First-principles data

At the r2SCAN level, a (110)-oriented surface of ScTiCo2 (space group P4/mmm, No. 123) (6.3 Å thin film) (remark: doubtful) shows a vacuum work function of 4.12 eV.
At the LDA level, a (010)-oriented surface of Sc4CP2 (space group Pbam, No. 55) (5.2 Å thin film) shows a vacuum work function of 3.34 eV.